Calculated properties

Formula, Symmetry, Case, Method, Remark, Result
reaction Ru(dmbd)(CO)3* → Ru(dmbd)(CO)2* + CO* on Ru(10-15) precovered with 11.8 H per nm², -, "1.69 nm² cell, dmbd: 2,3-dimethylbutadiene", harmonic transition-state theory on r2SCAN+rVV10//rev-vdW-DF2, "the same calculation in rev-vdW-DF2 missed its lab check on clean surfaces' barriers; an adsorbed state may be short-lived; it may split as it lands; may be too fast, as any rise to the separated fragments isn't counted", log10(k_f/s⁻¹) at 200 °C 9.7; log10(k_f/s⁻¹) at 300 °C 10.1; log10(k_f/s⁻¹) at 400 °C 10.4
Mg_Hf defect near the interface between amorphous HfO₂ and the amorphous InGaZn₄O₇ beneath it, -, "0.7 Å into the amorphous HfO2 from interface 1, at a site bonded to 5 O", HSE, one site in one model, "net magnetic moment (spin only) in charge state -1 1 μB; Mg–O bond length, the shortest bond of the Mg atom, in charge state -1 1.954 Å; net atomic charge on the Mg atom from IAO population analysis, charge state -1 1.61 e; maximum on-site spin moment from Hirshfeld partitioning, on O, charge state -1 0.49 μB"
"scission of the silicon–oxygen bond of Si(OH)₃-OB(OH)₂, a cluster model of borosilicate glass, by HF plus H₃PO₄ in water", -, "3 further explicit waters, etchant at 1 mol/L, its parts already together, associative path", r2SCAN-D4/SMD//B3LYP-D4, this method missed its lab check; the change with temperature is unreliable, per-bond log10 TST rate (rate in s⁻¹) for 1 M preassociated etchant at T = 80 °C 3.2; per-bond log10 TST rate (rate in s⁻¹) for 1 M preassociated etchant at T = 160 °C 3.0
"H-terminated Si₀.₅Ge₀.₅(100)-(2×1), one H per dimer atom, with Cl replacing H at 6.5 nm⁻²", -, "recoil ejection of GeCl from the surface, kick along the outward normal to the group GeCl as a whole, which has 3 Ge-Si bonds to the surface and whose Ge lies 2.09 Å below the highest atom, 1.22 nm² cell at 0 K, one trajectory after a recoil of 7.902 eV", r2SCAN molecular dynamics, -, attractive force drawing GeCl back to the surface after 14.89 fs 3.08 eV/Å; attractive force drawing GeCl back to the surface after 30.22 fs 4.06 eV/Å; attractive force drawing GeCl back to the surface after 47.61 fs 2.86 eV/Å; attractive force drawing GeCl back to the surface after 72.01 fs 1.33 eV/Å; attractive force drawing GeCl back to the surface after 95.86 fs 1.16 eV/Å; attractive force drawing GeCl back to the surface after 127.66 fs 0.92 eV/Å
bare W(110) substrate, -, "ordered monolayer of the carboxylic acid C12H25NO2 (R-COOH → RCOO* + ½ H2, R = 11-aminoundecyl), 4.72 molecules per nm², 1 per cell", rev-vdW-DF2, not checked against measurements, work function of the bare surface 5.07 eV
interstitial C at the coincidence interface of Pnma NiSi(010) with Ta-terminated WC-type TaN(0001), -, "one solute atom per 1.42 nm², matched at 5:19 surface cells, rotated by 7.4°, TaN strained by 3.5% and -3%", RPBE, "the same calculation in r2SCAN missed its lab check; an idealized interface, with no sites tried inside the TaN; the conductor would break within itself first", "solute-induced change in the work of separation per solute atom in the Rice-Wang model, solute on the NiSi side after fracture (negative = embrittling) 0.01 eV"
monoclinic gallium(III) oxide, -, "Cd_Ga, on the Ga site with 6 O neighbours at a mean 2.00 Å, net spin 2 μB at charge +1 and 1 μB at charge 0", DD-r2SCAN, "the carrier moves to other atoms on the way, and a lower barrier may exist; the host also self-traps holes; such barriers missed their lab check, and real ones can be far lower", "classical thermal barrier for hole capture from the 1D configuration-coordinate model, starting charge state 0 0.08 eV; Marcus-theory energy barrier to hole capture, initial charge 0 0.01 eV"
OH⁻ attack on a GeH₂F-SiH₃ cluster representing SiGe with Ge–Si bond rupture in aqueous medium, -, "3 further explicit waters, etchant at 1 mol/L, associative path", ωB97M-V/SMD//B3LYP-D4, this method missed its lab check; the change with temperature is unreliable; ωB97M-V's barriers for Ge and SiGe are far above those from measured etch rates, maximum Gibbs energy rise from the reactants or any minimum to a later transition state at 80 °C 93.3 kJ mol⁻¹; log10(k_Eyring/s⁻¹) per bond at 80 °C with 1 mol/L etchant -0.9
m-hafnia, -, "Nb_Hf–Fᵢ, charge -2, spin 1, about C1 symmetry, nucleus: F with 3 Hf at 2.19 to 2.40 Å and 5 O at 2.28 to 2.51 Å, part of the defect, 3.26 Å from the atom with the most spin", PBEsol on HSE06 geometries, -, atomic spin population (Voronoi partitioning) 0.009 electrons
"Si(100)-(2×1), with one OH and one H on each dimer, and every OH on the same side of the row", -, "reaction O-H* + Ta(NMe2)5 → O-Ta(NMe2)4* + HNMe2 (first ligand exchange), 1.18 nm² cell", r2SCAN+rVV10, "its k-points omit Γ, so the gap may be too wide", "computed thin-slab band gap including surface states before the reaction 1.55 eV; computed band gap of the thin slab at the transition state (surface states included) 1.55 eV; computed band gap of the thin slab after the reaction step (surface states included, any gas-phase product removed) 1.55 eV"
amorphous indium gallium zinc oxide with an atomic ratio of In:Ga:Zn = 1:3:6, -, "O atom (bonded to 2 Ga and 2 Zn; 3.24 Å from the defect) at an O vacancy holding two H (charge +2; as one H on metal and a hydroxyl; the missing O was bonded to 4 Zn; nearest metals Zn at 1.8 Å, Zn at 2.1 Å, Zn at 2.7 Å, Zn at 2.9 Å and Ga at 3.5 Å)", r²SCAN, such values missed their lab check; a learned potential made the glass, ¹⁷O quadrupole coupling C_Q (eQV_zz/h) 3.37 MHz; EFG tensor asymmetry 0.52
Ni2Al3, P-3m1, "Li migration by the vacancy mechanism, on Al's site, paired with a vacancy of Al, rich limits set by the pure elements or spontaneous vacancies, ignoring other compounds", PBEsol on r2SCAN geometries, the same calculation in r2SCAN missed its lab check; an upper bound; diffusion in real samples may be far faster, "E_a for diffusion, equilibrium c_v, Ni-rich 2.75 eV; E_a for diffusion, equilibrium c_v, Al-rich 3.78 eV"
amorphous indium gallium zinc oxide with an atomic ratio of In:Ga:Zn = 3:1:1, -, "In atom (bonded to 5 O; 3.37 Å from the defect) at an O vacancy with one H 3.9 Å away (charge -1; as H on metal; the missing O was bonded to 2 In and 1 Zn; the metals nearest to the vacant site are Ga at 1.1 Å, Zn at 1.8 Å, Zn at 2.0 Å, In at 3.3 Å and Zn at 3.4 Å)", LAK on r2SCAN geometries, "such values missed their lab check, which had only other elements; a learned potential made the glass; it may ionize in a larger cell; metals trap two of the electrons, and in HSE06 such forms are almost never as stable as charge +1", ¹¹⁵In C_Q 218 MHz
α-quartz SiO2, P3221, "Mg on Si's site next to P on Si's site, net spin 1 μB at charge +2 and 0 μB at charge +1", r²SCAN, it has rearranged away from the named sites; the spin is unsure; one charge would lose its carrier to a band; from an extrapolated curve; such values missed their lab check, "Franck–Condon shift d_FC in charge state +2, from the geometry of charge state +1 1.08 eV; electron–phonon coupling strength (Huang–Rhys factor) in charge state +2, from the geometry of charge state +1 31"
α-Ga2O3 (R-3c) with W on 3.12% of the Ga sites (1.3×10²¹ cm⁻³), -, "periodic array of neutral dopants, at the undoped r2SCAN lattice, site symmetry 3, no spin-orbit coupling", LAK on r2SCAN geometries, not checked against measurements, "E_V(doped) − E_V(undoped) with the host cores aligned -0.034 eV; valence-band-edge spectral weight after doping 96 %; proportion of the VBM wavefunction residing on W 0.1 %; energy of the minority-spin valence band edge relative to the majority-spin edge 0.012 eV; conduction-band shift ΔE_c relative to the undoped crystal, aligned at the host cores 0.087 eV; Bloch spectral weight of the CB edge 96 %"
amorphous indium-gallium oxide (2:1 In:Ga), -, "In atom (bonded to 6 O; 3.77 Å from the defect) at interstitial H (charge -1; as H on metal; nearest metals In at 1.7 Å, Ga at 2.6 Å, In at 2.8 Å, In at 3.0 Å and In at 3.4 Å)", r²SCAN, "not checked against measurements; a learned potential made the glass; usually not the lowest form at this charge; includes a lasting rearrangement of the glass; without the cell's charged background, about 0.2 eV higher per unit of positive charge; with the core hole its sign may differ", "initial-state indium 1s core-electron binding energy minus its mean value in the film without defects 0.13 eV; ΔE_B(In 1s, initial state) with respect to the same site in the defect-free cell -0.23 eV"
rutile GeO2, P42/mnm, "Al on Ge's site next to Al on Ge's site, charge 0, spin 1, about Cs symmetry, nucleus: Al with 6 O at 1.82 to 1.98 Å, part of the defect, 1.98 Å from the atom with the most spin", DD-PBE0 on HSE06 geometries, -, aluminum-27 nuclear quadrupole coupling eQV_zz/h 4.46 MHz; atomic spin population (Voronoi partitioning) -0.012 electrons
CH3 adsorbed on Mo(321) precovered with 2.7 CH2CHCH2 per nm², -, 1.11 nm² cell, RPBE//rev-vdW-DF2, the same calculation in rev-vdW-DF2 missed its lab check on clean surfaces, adsorption energy ΔE_ads (exothermic negative) -1.61 eV; change in adsorption energy relative to the clean surface (positive = weaker binding) 0.73 eV
the second intermediate in the aqueous cleavage of the Si-C bond of Si(OH)3-CH3 (a cluster model of a low-k organosilicate) by acid hydrolysis with H3O⁺, -, "6 further explicit waters, etchant at 1 mol/L, dissociative path; at this point: with the bond broken and nothing in its place", ωB97M-V/SMD//B3LYP-D4, -, IAO charge on the central Si atom 1.93 e; leaving-carbon IAO charge -0.68 e
amorphous gallium-zinc oxide (5:1 Ga:Zn), -, "Ga atom (bonded to 4 O at 1.82 to 1.92 Å) (the 3rd highest in coupling of 3 such), defect-free, quenched sample 6", r²SCAN, such values missed their lab check; a learned potential made the glass, C_Q (e²qQ/h) of ⁷¹Ga -21.8 MHz; EFG tensor asymmetry 0.08
pristine C54 TiSi₂(001), -, "surface Si atom (bonded to Si and 4 Ti, and to Ti of the adsorbate; 0.1 Å below the adsorbate-free surface's top heavy atom; one of 2 alike) beside intact adsorbed TiBr4, coverage 0.64 per nm²", PBEsol ΔSCF on r2SCAN+rVV10 geometries, "its lab check passed, but had no case like this; the thin slab distorts; the surface is metastable, as it has a lower form; partly dissociated, with a bond stretched by over 18%", "Si 2p3/2 BE (vs. E_F, one-point calibration to experiment) 99.16 eV; ΔE_B(Si 2p3/2) relative to the substrate line 0.00 eV"
reaction MoBr4(g) + 4 SiH3Cl(g) → MoSi2(s) + SiBr4(g) + SiCl4(g) + 6 H2(g), -, -, r2SCAN+rVV10//rev-vdW-DF2, "this method missed its lab check, putting depositions too far uphill", "ΔE_elec of reaction -3.91 eV; reaction free energy ΔG(T = 200 °C, p_i = 1 bar for each gas) -5.00 eV; reaction free energy ΔG(T = 300 °C, p_i = 1 bar for each gas) -5.19 eV; reaction free energy ΔG(T = 400 °C, p_i = 1 bar for each gas) -5.39 eV"
otherwise bare InN(101̄0), -, "reaction H2O(g) + CH3* → OH* + CH4(g) (exchange with a surface group; the molecule's H atom bonds to the surface group's C atom, and the rest of the molecule stays on the surface) at a surface In atom, a neighbouring N bears H, 1.61 nm² cell", r2SCAN+rVV10, -, Bader charge of reacting In (TS) 1.58 e; Bader charge of reacting C (TS) -0.44 e; Bader charge of reacting O (TS) -1.20 e; Bader charge of reacting H (TS) 0.42 e
periclase (magnesium oxide), -, "Na_Mg–Na_Mg, charge -1, spin 1/2, about C2v symmetry, nucleus: Mg with 6 O at 2.07 to 2.19 Å, 4.49 Å from the atom with the most spin, mean of 2 alike", r2SCAN on HSE06 geometries, "HSE06, which gave the structure, may spread the hole too far; the isotropic part lacks core polarization", isotropic hyperfine constant a(²⁵Mg) 0.92 MHz; ²⁵Mg axial hyperfine parameter b (A∥ = a + 2b) -0.18 MHz